First-principles data

Compound	Case	Functional	Remark	Result
amorphous Hf2Si2O5N2	reaction Hf-N + NH3 → Hf-NH2 + H-N of one molecule with one Hf-N bond, at one 2.33 Å bond picked as typical, with the attacked Hf bonded to 6 O and 1 N, and the leaving N to 1 Si and 3 Hf at angles of 90°, 101° and 114° to the bond, before the molecule comes	r²SCAN+rVV10	a learned potential made the glass	net atomic charge on the attacked Hf (Bader) 2.65 e; Bader charge on the leaving N atom -1.97 e
glassy HfO2	reaction Hf-O + HCl → Hf-Cl + H-O of one molecule with one Hf-O bond, at one 1.92 Å bond picked for a low transition state and for a low product, with the attacked Hf bonded to 7 O, and the leaving O to 2 Hf at an angle of 113° to the bond, in the product	r²SCAN+rVV10	a learned potential made the glass; other bonds change too; the molecule falls apart with no barrier; the attacked bond doesn't fully break	net atomic charge on the attacked Hf (Bader) 2.62 e; Bader charge on the leaving O atom -1.30 e; q_Bader(Cl of the molecule) -0.68 e; net atomic charge of the transferred H from Bader analysis 0.64 e
glassy HfSiO4	reaction Hf-O + H2O → Hf-OH + H-O of one molecule with one Hf-O bond, with the unreacted molecule adjacent to a single typical 2.07 Å bond, target Hf 6-fold coordinated by O, leaving O 3-fold by Hf at 98° and 138° to the bond	r²SCAN+rVV10	a learned potential made the glass; other bonds change too	net atomic charge on the attacked Hf (Bader) 2.64 e; Bader charge on the leaving O atom -1.26 e; q_Bader(O of the molecule) -1.31 e; net atomic charge of the transferred H from Bader analysis 0.68 e